Calculated properties

hexagonal Ag1 Sn1 Sr1 (space group P63/mmc, hexagonal); HSE06 (remark: without LO-TO splitting); highest phonon wavenumber at q = 0 (without LO–TO splitting): 142 cm⁻¹